Calculated properties

1. orthorhombic Ba₂SiO₄: r2SCAN Frohlich mass (hole) 4.8 m0, Fröhlich effective mass for electrons 0.72 m0